| crystal | space group | functional | ∂E<sub>g</sub>/∂p [meV/GPa] | theoretical ∂E<sub>g</sub>/∂(ln V) [eV] | theoretical V(∂E<sub>g</sub>^dir/∂V) [eV] | logarithmic volume derivative of the magnetic moment | hydrostatic bulk modulus [GPa] |
|---|---|---|---|---|---|---|---|
| Fe(SCN)<sub>2</sub> | C2/m, No. 12 | r²SCAN+rVV10 | -31.4 | 0.68 | 0.36 | 0.05 | 21.7 |